First-principles data

* interface between ErAs and O-terminated diamond(111): r2SCAN γ_int -5.22 J m-2
* Fe(110) on top of KCl(110): r2SCAN+rVV10 with HSE06 band edges n-type barrier height 2.12 eV